Simulation summary

Formula  Space group  Case  Functional  Remark  Result
gaseous SiF(NH2)⁻  -  doublet, anion of: amidofluorosilicon  ωB97X-D3(BJ)  the ion is at best metastable  zero-point energy 0.724 eV; harmonic wavenumber of the lowest-frequency vibration 145 1/cm; highest ν_harm 3578 1/cm
gas-phase reaction BMe2I → BMe2 + I  -  -  r2SCAN-D4//PBE0-D3(BJ)  not checked against measurements  reaction enthalpy for bond cleavage at 298 K 342.6 kJ mol⁻¹
clean Ru(0001) surface  -  reaction Ru(acac)2(CO)2 → Ru(acac)(CO)2* + acac* (Ru(acac)2(CO)2 = bis(acetylacetonato)dicarbonylruthenium) at a full inhibitor layer of (dimethylamino)trimethylsilane (bound by SiMe3(NMe2) → SiC5H14N* + ½ H2; 1.9 per nm²), surface cell area 1.57 nm²  r2SCAN+rVV10  not checked against measurements; from a constrained structure, not a true saddle; the inhibitors move aside, over an unknown barrier  saddle-point energy relative to the isolated reactants -0.38 eV; Ea from the adsorbed state 1.13 eV; change in transition-state energy on inhibition, inhibited minus uninhibited, most favourable site on each surface 3.11 eV
Cu  Fm-3m, no. 225  Al_Cu–Ru_Cu defect pair, 108-site supercell, pair separation 4.41 Å, lattice-site separation 4.37 Å, 2 common host neighbors  RPBE on rescaled r2SCAN geometries  the same calculation in r2SCAN missed its lab check on indium's pairs in Cu and Ag  Eb (positive if bound) 0.072 eV
D024 HfPd3  P63/mmc, no. 194  geometry optimized at the r²SCAN level  LAK + Boltzmann transport with a constant mean free path  the same calculation in r2SCAN missed its lab check; a component's sign depends on the scattering that is assumed  ordinary Hall coefficient for B ∥ a and ωcτ ≪ 1 at 295 K (RH < 0 for electrons) -2.09 ×10⁻¹⁰ m³/C; low-field ordinary Hall coefficient RH at 295 K for B ∥ c 15.6 ×10⁻¹⁰ m³/C; direction-averaged ordinary low-field Hall coefficient RH at 295 K (negative for electrons) 3.80 ×10⁻¹⁰ m³/C
clean Mo(110) surface  -  reacted F2 (split into 2 × F (on Mo)), adsorbed at an areal density of 0.89/nm²  r2SCAN on r2SCAN+rVV10 geometries  other products may be lower  work function with the adsorbate present 4.65 eV
surface-bound HCHO on aluminum-terminated Al3Ta(110)  -  -  optB88-vdW//rev-vdW-DF2  the same calculation in rev-vdW-DF2 missed its lab check on binding energies  ΔG_ads (harmonic approximation, 200 °C, 10 Pa) -0.33 eV; ΔG_ads (harmonic approximation, 300 °C, 10 Pa) -0.07 eV; ΔG_ads (harmonic approximation, 400 °C, 10 Pa) 0.19 eV
gaseous Ru(acac)(CO)  -  name: (acetylacetonato)(carbonyl)ruthenium  ωB97M-V without VV10//ωB97X-D3(BJ)  not checked against measurements  mean static electronic polarisability 18.6 Å3